DFT results

With DFT (r2SCAN), we obtain for the Al1 Ga2 Pd4 Sc1 (10-10) surface (R-3m, no. 166) (film thickness 5.1 Å) a work function of 4.21 eV.

With DFT (r2SCAN), we obtain for a Mo dopant on a P site (Mo_P) in Cu3PSe4 (copper selenophosphate) (I-42m, no. 121) (1 of 5 replaced) a total spin moment per cell of 1 μB and a largest single-site spin moment (m_max) of 0.872 μB.

With r²SCAN+D3(BJ), we obtain for Ca substituting for Mg (6-fold site) in Mg2PdO4 (Imma) (1 in 16) a substitution energy E_sub of 0.29 eV.

With DFT (PBEsol), we obtain for the Bi2 K3 Na3 (11-20) surface (P3m1, no. 156) (film thickness 5.6 Å) an electron affinity (EA) of 2.30 eV.

Calculations on a neutral Mn-site vacancy (v_Mn) (next to 3 Mn, 5 Ru and 6 V) in Mn3 Ru3 V2 (R3m, no. 160) (32-atom host supercell, chemical potentials taken from the elemental phases) with PET-OMat-S (machine-learned potential) yield a formation enthalpy of 1.86 eV.

With DFT (r2SCAN), we obtain for the Au1 Cu3 In1 (001) surface (Imma, no. 74) (film thickness 19.1 Å) a work function of 4.31 eV.

Calculations on the N3 Sc2 Zr1 (10-10) surface (P-3m1, no. 164) (film thickness 13.8 Å) with hybrid DFT (HSE06) yield a density of electronic states g(E) within roughly 0.2 eV on either side of the Fermi level of 0.104 states/eV per atom.

With r²SCAN+SOC, we obtain for Hf3 In2 Mg2 Zr1 (Fmmm, no. 69) (remark: doubtful: it includes the strain energy of another functional's geometry) a formation energy per atom of -0.14 eV/atom.